Computed values

1. argutite (GeO$_2$), Cd-on-Ge substitution (Cd$_{Ge}$), charge -1, spin 1/2, about D2h symmetry, nucleus: Ge with 6 O at 1.79 to 1.93 Å, 3.48 Å from the atom with the most spin, mean of 4 alike: DD-PBE0 on HSE06 geometries germanium-73 quadrupole coupling constant (QCC) 41.4 MHz, integrated spin magnetization in the atom's Voronoi volume 0.000 electrons